Task: estimate the B3LYP-D4/C-PCM result for the third intermediate in the aqueous cleavage of the Si-Si bond of Si(OH)F-Si on an edge of a ten-atom cage cut from silicon and capped with H, as on a (100) face (a cluster model of silicon) by acid hydrolysis with H3O⁺ (3 further explicit waters, etchant at 1 mol/L, associative path; at this point: with the bond broken and a new group on the center).
Answer: Si(central)–Si(leaving) bond length 4.006 Å